First-principles data

Q: What does r²SCAN+rVV10 give for Cu_Ag in B11 TiAg (1-in-16 replacement)?
A: The density of states within about 0.4 eV of the Fermi level is 0.502 states/eV per atom.

Q: What does HSE06 hybrid DFT give for a (010) slab of CdHg₂Te₃ (Cc) (t_film = 6.9 Å)?
A: The ionization potential is 5.37 eV.

Q: What does r²SCAN+D3(BJ) give for ICl (Cm)?
A: The lattice constant a is 8.776 Å, the lattice constant b is 7.095 Å and the lattice constant c is 6.085 Å.

Q: What does DFT-LDA give for a (001) slab of MgIr₂O₆ (P4₂/mnm) (t_film = 13.9 Å)?
A: The work function is 6.06 eV.

Q: What does HSE06 hybrid DFT give for Si_Hg⁰ in Tl₂HgSiSe₄ (I-42m) (32-atom supercell, elemental reference states) (remark: doubtful: it includes the strain energy of another functional's geometry)?
A: The formation energy is 0.96 eV.

Q: What does HSEsol give for the (100) surface of Ti2CuH2 (I4/mmm) (6.2 Å film)?
A: The calculated band gap is 0.00 eV.

Task: estimate the HISS result for Na₂Li₂NpO₅ (Cm) (remark: doubtful).
Answer: electron effective mass 8.81 m_e

Task: estimate the TM result for P substituting for Se in Pt3Bi2Se2 (I213) (1 in 8).
Answer: density of states within about 0.4 eV of the Fermi level 0.297 states/eV per atom